Calculated properties

Sm$_{2}$Mn$_{3}$Ir$_{9}$ [Cmcm]
functional: DFT (PBE)
cell volume per atom: 16.3 A^3/atom